{"compound": "Zr6Ru2Li3Zn", "space_group": "I4mm", "method": "PBEsol", "density of states within about 0.4 eV of the Fermi energy [states/eV per atom]": 0.897, "polycrystalline shear modulus in the Voigt-Reuss-Hill approximation [GPa]": 37.67, "VRH-averaged elastic modulus E [GPa]": 99.80, "maximum zone-centre vibrational frequency of the computational cell [cm-1]": 420.3, "energy of mixing ΔE_mix (reference states: Zr₃RuZn₂ and Zr₃RuLi₂, both in space group P4/mmm) [meV atom⁻¹]": -17.00, "ν_VRH": 0.325}
{"compound": "B2 cobalt monosilicide", "method": "PBEsol", "density of states within about 0.4 eV of the Fermi energy [states/eV per atom]": 0.689, "spin polarisation in the vicinity of the Fermi level [%]": -36.45, "largest atomic spin magnetic moment [μB]": 0.502}
{"compound": "La₂NiCuGe₄ (lanthanum nickel copper germanide)", "space_group": "C2, #5", "system": "Si on the Ge site (Si_Ge) (site 2 of 4), 1 in 16", "method": "r²SCAN+rVV10+SOC", "density of states within about 0.4 eV of the Fermi energy [states/eV per atom]": 0.335}
{"compound": "Cr₂CoB₂ (chromium cobalt boride)", "space_group": "P4/mbm, #127", "method": "HSE06", "density of states within about 0.4 eV of the Fermi energy [states/eV per atom]": 0.182, "spin polarisation in the vicinity of the Fermi level [%]": 38.26, "largest atomic spin magnetic moment [μB]": 1.962}